DFT results

Formula; Method; Remark; Binding energy of the free neutral atom to the sheet (positive if bound) [eV]
Si interstitial within a freestanding 2H-MoS2 monolayer; r²SCAN+rVV10; "the same atoms are lower as another defect; not checked against measurements"; 0.63
Cl/arsenene (adatom on a free-standing β-phase monolayer); r²SCAN+rVV10; not checked against measurements; 1.63
H adatom on freestanding monolayer 1T-ZrS2; rev-vdW-DF2; "depends on the cell's size; not checked against measurements"; 1.80
an adatom of Se on free-standing monolayer WSe2 (2H) under 2% biaxial tension; HSE06; not checked against measurements; 0.96